Computed values

HgCdSeTe (P3m1), (11-20) surface plane, 4.5-Å-thick slab
functional: LDA
remark: doubtful: it includes the strain energy of another functional's geometry
surface formation energy: 0.2 J/m²